Simulation summary

With BEEF-vdW, we obtain for Ta substituting for Zr in ScZrBi (I4/mmm) (1 in 10) a density of states within about 0.4 eV of the Fermi energy of 0.972 states/eV per atom.